{"compound": "rhombohedral CrFeO3", "space_group": "R32", "method": "r2SCAN+U", "mean atomic volume [A^3/atom]": 9.9}
{"compound": "rhombohedral ordered In0.5Ga0.25Al0.25As", "space_group": "R3m", "method": "r2SCAN+rVV10", "mean atomic volume [A^3/atom]": 25.3}
{"compound": "tetragonal Cu2MgSiTe4", "space_group": "I-42m", "method": "r2SCAN", "mean atomic volume [A^3/atom]": 27.7}
{"compound": "trigonal KN6Sc3Zr2", "space_group": "P-3m1", "method": "r2SCAN", "mean atomic volume [A^3/atom]": 12.8}
{"compound": "rhombohedral Ba2NbO6Zr", "space_group": "R-3m", "method": "r2SCAN", "mean atomic volume [A^3/atom]": 15.0}
{"compound": "hexagonal CGa2Ta2", "space_group": "P6_3/mmc", "method": "r2SCAN", "mean atomic volume [A^3/atom]": 15.4}
{"compound": "tetragonal Nb4S4Ta", "space_group": "I4/m", "method": "PBEsol", "mean atomic volume [A^3/atom]": 16.8}
{"compound": "Ti7Mo2C6Sb2", "space_group": "C2/m", "method": "r2SCAN", "mean atomic volume [A^3/atom]": 13.4}
{"compound": "Ba3Sr4Ge13", "space_group": "P21/m", "method": "r2SCAN", "mean atomic volume [A^3/atom]": 27.1}
{"compound": "hexagonal BGe3Mn5", "space_group": "P6_3/mcm", "method": "r2SCAN", "mean atomic volume [A^3/atom]": 12.4}
{"compound": "cubic CoRu15Si16", "space_group": "Fm-3m", "method": "r2SCAN", "mean atomic volume [A^3/atom]": 12.3}
{"compound": "orthorhombic C2N4TaTi5", "space_group": "Cmmm", "method": "r2SCAN", "mean atomic volume [A^3/atom]": 9.9}
{"compound": "monoclinic Bi3Li2RbSe6", "space_group": "C2/m", "method": "r2SCAN+rVV10", "mean atomic volume [A^3/atom]": 28.9}
{"compound": "Ge3Si3AsN7", "space_group": "P31c", "method": "HSE06", "mean atomic volume [A^3/atom]": 11.9}
{"compound": "tetragonal AsSnTaV4W17", "space_group": "I4mm", "method": "r2SCAN", "mean atomic volume [A^3/atom]": 16.1}
{"compound": "orthorhombic As4CsGa", "space_group": "Pnma", "method": "r2SCAN+rVV10", "mean atomic volume [A^3/atom]": 27.5}